Simulation summary

Compound & Space group & Method & Formation energy [eV per atom] \\
\hline
Ag2P7 & C2/m & r²SCAN & -0.06 \\